Computed values

zirconium copper carbide Zr₃Cu₃C (Fd3̄m)
functional: r²SCAN
formation energy from the elements: -0.40 eV atom⁻¹

thallium silver barium chloride TlAgBaCl₆ (P312)
functional: r2SCAN+rVV10
formation energy from the elements: -1.53 eV atom⁻¹